Computed values

crystal; space group; functional; reflectance (450 nm) [%]; reflectance (550 nm) [%]; reflectance (633 nm) [%]; reflectance (650 nm) [%]
Pd6Ag5Ga; Immm; DFT-r2SCAN; 54; 60; 62; 62
ordered Hf0.2Ti0.8Mn; P4/mmm; DFT-r2SCAN; 44; 41; 44; 45
strontium rhodium titanium oxide (Sr3RhTi2O9); P4/mmm; DFT-r2SCAN; 22; 17; 19; 20
LaNiGa2Al4; P4/mmm; DFT-r2SCAN; 53; 51; 51; 51
Li3AuGa2 intermetallic; I41/amd; DFT-r2SCAN; 33; 69; 74; 75
Mg3Au4; I4/mmm; DFT-r2SCAN; 81; 80; 82; 83
TaMo3 intermetallic; Imma; DFT-r2SCAN; 58; 58; 60; 61
Hf5RuRh4 intermetallic; P4/mmm; DFT-r2SCAN; 33; 34; 48; 51
calcium manganese iridium silicide (CaMnIrSi2); I-4m2; DFT-r2SCAN; 41; 51; 50; 50
scandium zinc oxide (Sc3ZnO); C2/m; DFT-r2SCAN; 43; 51; 52; 53
Mg6RhCu5 intermetallic; Cmmm; DFT-r2SCAN; 70; 72; 71; 71
CaAu3Bi intermetallic; Cmcm; DFT-r2SCAN; 55; 59; 60; 61